Calculated properties

Crystal & Case & Method & Remark & Ionic polarization from formal charges [μC/cm²] \\
\hline
rutile TiO₂ supercell (16 formula units) with 1 Sr and 2 Ta substituting for Ti atoms & lowest-energy configuration found, relaxed to zero stress, space group P1, parent rutile axes with a ≤ b & LDA & not checked against measurements; the rutile cell can't hold a distortion that may lower it; the cell is polar, so this may be a frozen ferroelectric's response; undoped rutile TiO2 comes out much too soft; includes local shifts around the defects & 8.3 \\